Computed values

r²SCAN predicts that HfZrB (No. 10) (+0.8% biaxial strain in the (001) plane) has a DOS near E_F (about ±0.4 eV) of 0.561 states/eV per atom, an E_strained − E_unstrained of 2.081 meV per atom and a ⟨σ_∥⟩ (tension positive) of 2.506 GPa.
HSE06 predicts that ZnGeSe (No. 156) (remark: doubtful: it includes the strain energy of another functional's geometry) has a heat of formation of 0.0 eV per atom.
PBEsol predicts that V3Fe2 (No. 12) has a mean atomic volume of 12 A^3/atom.
PBEsol gives Ni2AuSn (P4/mmm) a DOS near E_F (about ±0.2 eV) of 0.589 states/eV per atom and a mean Fermi velocity ⟨v_F⟩ of 3.851 10⁵ m/s.